Calculated properties

DFT-PBEsol run on Sr3BeN2O [P4/mmm] finished: energy of formation = -1.43 eV/atom